DFT results

compound & space group & system & functional & remark & result \\
\hline
ScK2H5 & P4/mmm, #123 & - & PBEsol & without LO-TO splitting & highest optical phonon frequency at Γ 1657 cm⁻¹ \\
MgBe3S3Se & Pmm2 & - & PBEsol & - & bulk modulus B 81 GPa \\
Tl2GeI4 & I4/mmm, #139 & - & HLE17 & - & computed energy gap 1.26 eV \\
Ni4Ru3FeTa4Mg4 & P-43m, #215 & - & rev-vdW-DF2 & - & density of electronic states g(E) within roughly 0.4 eV on either side of the Fermi level 0.679 states/eV per atom \\
CuSiO3 & Pmma & -0.8% biaxial strain in the (001) plane & PET-OMat-S+D3(BJ) (machine-learned potential) & not the ground state & ΔE vs. the undeformed cell 0.758 meV/atom; average of the two in-plane principal stresses (tension taken as positive) -1.316 GPa \\
Rh2CrMg & P4/mmm, #123 & - & PBEsol & - & elastic stiffness coefficient c12 118.6 GPa; elastic stiffness coefficient c13 147.3 GPa; elastic stiffness coefficient c33 165.8 GPa; elastic stiffness coefficient c44 110.1 GPa; maximum local spin moment 1.989 μ_B; VRH Poisson's ratio 0.325 \\
SnCo & Pm-3m, #221 & cell parameters taken from CoAl & LDA & - & elastic stiffness coefficient c44 193.1 GPa; VRH Poisson's ratio 0.390; polycrystalline longitudinal sound velocity 7.056 km s⁻¹; speed of sound (shear waves, polycrystal) 2.992 km s⁻¹; θD^el 455.0 K \\
SnAl2MgO6 & P-3m1, #164 & at 1.5 gigapascals & HSE06+D3 & - & lattice parameter along the a axis 3.067 angstrom; cell parameter along the c axis 13.43 angstrom; density 4.448 g/cm³; average distance from each atom to its closest neighbor 1.867 angstrom; shortest bond length from Mg to its first coordination sphere 2.081 angstrom; longest Mg bond length in the first coordination shell 2.081 angstrom \\